Computed values

Ta10BiSb [No. 12] by PBEsol → electronic density of states near the Fermi level (within about 0.4 eV) 0.707 states/eV per atom, maximum phonon frequency at Γ (simulation cell) 199.2 cm^-1
HfTi4NbN6 [No. 156] by PBEsol → electronic density of states near the Fermi level (within about 0.4 eV) 0.405 states/eV per atom
NbVMo8Si6 [C2], neutral Nb-on-Mo antisite, 32-atom cell by HSE06 → electronic density of states near the Fermi level (within about 0.4 eV) 0.466 states/eV per atom
YZr3N4 [No. 65] by r2SCAN → electronic density of states near the Fermi level (within about 0.4 eV) 0.279 states/eV per atom
Fe4Rh4Ni5 [No. 2], neutral nickel-on-rhodium antisite defect, supercell of 26 atoms by PBEsol → electronic density of states near the Fermi level (within about 0.4 eV) 1.130 states/eV per atom, spin polarization near EF -20.93 %, total magnetic moment per cell 32.96 μB, highest spin magnetic moment among all atomic sites 2.858 μB
IrRh2CoO8 [Cmmm], neutral O vacancy (next to 1 Co and 2 Rh), 24-atom cell by LDA → electronic density of states near the Fermi level (within about 0.4 eV) 0.621 states/eV per atom
2H-TaSe2 [P63/mmc] by rVV10 → electronic density of states near the Fermi level (within about 0.4 eV) 0.682 states/eV per atom
Si7C5 [No. 6], neutral carbon vacancy (site 1 of 5), supercell of 48 atoms by HISS → electronic density of states near the Fermi level (within about 0.4 eV) 0.132 states/eV per atom
Ga5AlN2As4 [Cm], Bi substituting for As (site 4 of 4), 1 in 12 by r2SCAN → electronic density of states near the Fermi level (within about 0.4 eV) 0.035 states/eV per atom
V3Al [No. 223] by HISS → electronic density of states near the Fermi level (within about 0.4 eV) 0.563 states/eV per atom, spin polarization near EF -35.45 %, highest spin magnetic moment among all atomic sites 0.611 μB
Ag9Cu3Sn4 [No. 6] by r2SCAN+SOC (remark: doubtful) → electronic density of states near the Fermi level (within about 0.4 eV) 0.278 states/eV per atom
Sc4Ge2O [I4/mmm] by mBEEF → electronic density of states near the Fermi level (within about 0.4 eV) 0.735 states/eV per atom